Fr2MoAgI6 in Fm-3m | WC | net moment 0.30 μB/atom
MgRhF6 in R-3 | r2SCAN+SOC | net moment 0.12 μB/atom
K2SbBr5 in C2 | HSE06 | theoretical smallest direct gap 2.542 eV
BiSO3F in P21/m | HSE06 | volume 17.7 Å³/atom
Sr2SnO4 in P21/m | PBEsol | energy of formation -2.28 eV/atom
PdAl2 in Fm-3m, ε_biax = +1.2% in the (001) plane | PBEsol (remark: without LO-TO splitting) | top optical phonon 293 cm-1
Cs4AuI2Cl in P2/m | MACE-MPA-0+D3(BJ) (machine-learned potential) | energy of formation -1.49 eV/atom
TiHf4 in R-3m | LDA (remark: doubtful) | volume 19.6 Å³/atom
Mg2AlIn3O8 in R-3m | PBEsol | hole mass (harmonic mean over directions) 1.312 m_e | shear modulus (Hill average) 66.33 GPa | Young's modulus (Hill average) 173.2 GPa | elastic constant C11 243.6 GPa | elastic constant C12 107.9 GPa
CsLiCuAgBr4 in C2 | PBEsol | energy of formation -1.07 eV/atom
wurtzite GaN in P63mc | PET-MAD-S 1.6 (machine-learned potential) | mean lattice thermal conductivity at 300 K 218.2 W/(m K) | lattice thermal conductivity across the c axis at 300 K 219.0 W/(m K) | lattice thermal conductivity along the c axis at 300 K 216.7 W/(m K) | mean lattice thermal conductivity at 300 K with a single isotope of each element 297.7 W/(m K); vs experimental value: thermal conductivity 2.3 W/(cm K) (bulk), thermal conductivity 2 W/(cm K), or 200 W/(m K) (single crystal, 1e+18 carriers per cm³, in the basal plane, 298 K, n-type, laser flash), thermal conductivity 2 W/(cm K) (single crystal, 1e+18 carriers per cm³, along c, 298 K, n-type, laser flash)
In3AlAs3Sb in Pmm2 | LDA | energy of formation -0.22 eV/atom
InScMo2O8 in P-3m1 | LDA | hole mass (harmonic mean over directions) 1.375 m_e
Ba2CdTe2F2 in P-4m2 | PBEsol+D3 | energy of formation -2.40 eV/atom
MgSc2B6 in P6/mmm | PET-MAD-S 1.6 (machine-learned potential) (remark: without LO-TO splitting) | top optical phonon 688 cm-1
TiSiTe in P4/nmm | LDA | density of states within about 0.4 eV of the Fermi level 0.347 states/eV per atom